SrP3 [C2/m] by r²SCAN => nearest neighbours (P–P) 2.18 Å, nearest neighbours (Sr–P) 3.07 Å
Cr(BF4)F [C2/c] by r2SCAN+U => nearest neighbours (B–F) 1.38 Å, nearest neighbours (Cr–F) 1.94 Å
barium lutetium oxide Ba3Lu4O9 [R32] by r²SCAN => nearest neighbours (Lu–O) 2.16 Å, nearest neighbours (Ba–O) 2.70 Å
Cu2CoO3 [Pmmn] by r2SCAN+U => nearest neighbours (Cu–O) 1.91 Å, nearest neighbours (Co–O) 2.03 Å
CuMgP2O7 [P-1] by r²SCAN => nearest neighbours (P–O) 1.50 Å, nearest neighbours (Cu–O) 1.94 Å, nearest neighbours (Mg–O) 2.02 Å
strontium magnesium gallium nitride SrMg2Ga2N4 [Cm] by r²SCAN => nearest neighbours (Ga–N) 1.93 Å, nearest neighbours (Mg–N) 2.03 Å, nearest neighbours (Sr–N) 2.72 Å
gallium chromium vanadium selenide GaCrV3Se8 [R3m] by r²SCAN => nearest neighbours (Ga–Se) 2.42 Å, nearest neighbours (V–Se) 2.45 Å, nearest neighbours (Cr–Se) 2.50 Å
magnesium nickel oxide Mg5NiO6 [C2/m] by r2SCAN+U => nearest neighbours (Mg–O) 2.09 Å, nearest neighbours (Ni–O) 2.11 Å
KPr(SO4)2 [P-1] by r²SCAN => nearest neighbours (S–O) 1.47 Å, nearest neighbours (Pr–O) 2.45 Å, nearest neighbours (K–O) 2.69 Å
calcium niobium vanadium oxide Ca2NbVO6 [P21/c] by r2SCAN+U => nearest neighbours (Nb–O) 1.97 Å, nearest neighbours (V–O) 1.98 Å, nearest neighbours (Ca–O) 2.35 Å
lead titanium oxide Pb9TiO11 [P4] by r2SCAN+rVV10 => nearest neighbours (Ti–O) 1.74 Å, nearest neighbours (Pb–O) 2.29 Å
barium yttrium scandium oxide Ba2YScO5 [Cmc21] by r²SCAN => nearest neighbours (Sc–O) 1.96 Å, nearest neighbours (Y–O) 2.27 Å, nearest neighbours (Ba–O) 2.57 Å
LiY(BH4)4 [P-42m] by r2SCAN+rVV10 => nearest neighbours (B–H) 1.20 Å, nearest neighbours (Li–H) 2.03 Å, nearest neighbours (Y–H) 2.30 Å
monoclinic VTe2 by r2SCAN+rVV10 => nearest neighbours (V–Te) 2.60 Å
strontium manganese phosphide SrMn2P2 [I4/mmm] by r²SCAN => nearest neighbours (Mn–P) 2.42 Å, nearest neighbours (Sr–P) 3.31 Å
NiInCr4S8 [F-43m] by r²SCAN => nearest neighbours (Ni–S) 2.27 Å, nearest neighbours (Cr–S) 2.40 Å, nearest neighbours (In–S) 2.43 Å
barium manganese niobium oxide Ba2MnNbO6 [I4/mmm] by r2SCAN+U => nearest neighbours (Mn–O) 1.95 Å, nearest neighbours (Nb–O) 1.97 Å, nearest neighbours (Ba–O) 2.81 Å
PbFCl-type CaHBr by r2SCAN+rVV10 => nearest neighbours (Ca–H) 2.31 Å, nearest neighbours (Ca–Br) 3.01 Å
Cd2SiO4 [Fddd] by r²SCAN => nearest neighbours (Si–O) 1.64 Å, nearest neighbours (Cd–O) 2.20 Å
bismuth copper fluoride BiCu2F6 [C2/m] by r²SCAN => nearest neighbours (Cu–F) 1.95 Å, nearest neighbours (Bi–F) 2.29 Å
barium cobalt oxide BaCo3O6 [C2/m] by r2SCAN+U => nearest neighbours (Co–O) 1.87 Å, nearest neighbours (Ba–O) 2.64 Å
hafnium selenide Hf2Se [P63/mmc] by r²SCAN => nearest neighbours (Hf–Se) 2.75 Å
Fe3F8·2H2O [P-1] by r2SCAN+U => nearest neighbours (O–H) 0.97 Å, nearest neighbours (H–F) 1.82 Å, nearest neighbours (Fe–F) 1.93 Å
CeB2C [R-3m] by r²SCAN => nearest neighbours (B–C) 1.49 Å, nearest neighbours (Ce–C) 2.52 Å
calcium iron oxide Ca2Fe7O11 [C2/m] by r2SCAN+U => nearest neighbours (Fe–O) 1.92 Å, nearest neighbours (Ca–O) 2.29 Å
Sn(SeO3)2 [Pa-3] by r²SCAN => nearest neighbours (Se–O) 1.71 Å, nearest neighbours (Sn–O) 2.05 Å
barium zirconium oxide Ba2Zr7O16 [R-3] by r²SCAN => nearest neighbours (Zr–O) 2.05 Å, nearest neighbours (Ba–O) 2.66 Å
A15 Ta3Au [Pm-3n] by r²SCAN => nearest neighbours (Ta–Ta) 2.61 Å, nearest neighbours (Ta–Au) 2.91 Å
manganese indium oxide MnInO3 [P63cm] by r2SCAN+U => nearest neighbours (Mn–O) 1.89 Å, nearest neighbours (In–O) 2.20 Å
barium gadolinium platinum oxide BaGd2PtO5 [P4/mbm] by r²SCAN => nearest neighbours (Pt–O) 2.01 Å, nearest neighbours (Gd–O) 2.25 Å, nearest neighbours (Ba–O) 2.95 Å
MoN2F4 [P-1] by r2SCAN+U+rVV10 => nearest neighbours (N–N) 1.09 Å, nearest neighbours (Mo–F) 1.88 Å
magnesium cadmium oxide MgCd4O5 [I-4] by r²SCAN => nearest neighbours (Mg–O) 1.97 Å, nearest neighbours (Cd–O) 2.19 Å